Computed values

| crystal | space group | case | functional | surface energy γ [J/m2] |
|---|---|---|---|---|
| PdV(100) surface | P4/nmm | 18.3 Å film | MEAM (force field) | 2.36 |